First-principles data

the reaction Ir(EtCp)(chd)* → Ir(cyclo[CH2CHCHCHCHCH])(EtCp)* + H* on Ir(211), chd: 1,3-cyclohexadiene by RPBE//rev-vdW-DF2 (remark: this method puts whole depositions too far uphill) => energy of reaction with all species adsorbed separately -1.23 eV
SiCl(CH₃)₃ + HCOOH → Si(CH₃)₃(OCHO) + HCl TS (protolysis, gas phase), along the singlet reaction coordinate by ωB97X-D3(BJ) => distance between the Si and Cl atoms of the bond being broken 2.42 Å, Si-Cl Mayer bond order (breaking bond) 0.62, distance between the H and O atoms of the bond being broken 1.03 Å, H-O Mayer bond order (breaking bond) 0.77, bond-forming Si···O distance 2.04 Å, Mayer bond order of the forming Si-O bond 0.48